compound; system; theory; remark; thermochemical threshold at 0 K [eV]
the gas-phase dissociative electron attachment e⁻ + Si(NH2)(NMe2) → Si(NH2)⁻ + NMe2; -; B2GP-PLYP-D3(BJ)//ωB97X-D3(BJ); "not checked against measurements; a ground state's spin is unsure"; 3.79
the gas-phase dissociative ionization e⁻ + RuMeF3 → RuMeF2⁺ + F + 2 e⁻; -; ωB97M-V//ωB97X-D3(BJ); "not checked against measurements; a ground state's spin is unsure"; 13.00
gas-phase dissociative ionization e⁻ + SiMe3(OAc) → SiMe2(OAc) + CH3⁺ + 2 e⁻; -; PBE0-D3(BJ)//ωB97X-D3(BJ); not checked against measurements; 13.80
gas-phase EI fragmentation pathway RuClBr₃ + e⁻ → RuClBr₂ + Br⁺ + 2e⁻; -; CCSD(T)//ωB97X-D3(BJ); "not checked against measurements; some of this molecule's thresholds have a large triples correction"; 13.66
gas-phase ion-pair formation e⁻ + CoMe(CO) → CoMe⁻ + CO⁺ + e⁻; -; B2GP-PLYP-D3(BJ)//ωB97X-D3(BJ); "not checked against measurements; a ground state's spin is unsure"; 15.56
the gas-phase dissociative ionization e⁻ + Sn(NEtMe)4 → Sn(NEtMe)3 + NEtMe⁺ (rearranged) + 2 e⁻; -; r2SCAN-D4//ωB97X-D3(BJ); not checked against measurements; 7.30
gas-phase dissociative electron attachment e⁻ + SiMe2(tBu) → SiMe(tBu)⁻ + CH3; -; B2GP-PLYP-D3(BJ)//ωB97X-D3(BJ); not checked against measurements; 2.13
electron-attachment-induced NH₃ loss from gas-phase Mo(CO)₃(NH₃) giving Mo(CO)₃⁻; -; B2GP-PLYP-D3(BJ)//ωB97X-D3(BJ); not checked against measurements; 0.04
gas-phase dissociative ionization e⁻ + NiCl2(NCMe) → NiCl(NCMe)⁺ + Cl + 2 e⁻; NCMe: acetonitrile; B2GP-PLYP-D3(BJ)//ωB97X-D3(BJ); not checked against measurements; 10.67
gas-phase ion-pair formation e⁻ + Pt(CO)2(SMe2) → Pt(CO)2⁻ + Me2S⁺ + e⁻; -; B2GP-PLYP-D3(BJ)//ωB97X-D3(BJ); not checked against measurements; 8.49
the gas-phase dissociative ionization e⁻ + W(C6H6)2 → W(C6H6)⁺ + C6H6 + 2 e⁻; -; ωB97M-V//ωB97X-D3(BJ); not checked against measurements; 9.91
gas-phase dissociative ionization e⁻ + BHMeCl → BMeCl⁺ + H + 2 e⁻; -; PBE0-D3(BJ)//ωB97X-D3(BJ); not checked against measurements; 11.00
the gas-phase dissociative ionization e⁻ + V(OH)2 → V(OH) + OH⁺ + 2 e⁻; -; r2SCAN-D4//ωB97X-D3(BJ); not checked against measurements; 18.05
gas-phase dissociative ionization e⁻ + BHMe → BMe + H⁺ + 2 e⁻; -; CCSD(T)//ωB97X-D3(BJ); not checked against measurements; 16.64
gas-phase ion-pair formation e⁻ + SiCl(OMe)2 → SiCl(OMe)⁻ + OCH3⁺ (rearranged) + e⁻; -; CCSD(T)//ωB97X-D3(BJ); not checked against measurements; 9.62
gas-phase dissociative electron attachment e⁻ + Ru(MeCp)(dmpd) → Ru(dmpd) + MeCp⁻; dmpd: 2,4-dimethylpentadienyl; B2GP-PLYP-D3(BJ)//ωB97X-D3(BJ); not checked against measurements; 4.09